First-principles data

formula  case  theory  Mo–O separation at the saddle point for the bond that forms [Å]  O–Si separation at the saddle point for the bond that forms [Å]  d$_{TS}$(O–Si) of the bond cleaved in the reaction [Å]  TS imaginary frequency (lower bound) [cm⁻¹]
α-cristobalite SiO$_{2}$(101) at a coverage of 4.9 Cl nm⁻²  reaction MoOCl4 → MoOCl4* (with its Mo=O added across a bond of the surface's Si, which opens), 1.63 nm² supercell  r²SCAN+rVV10  2.10  1.67  2.29  127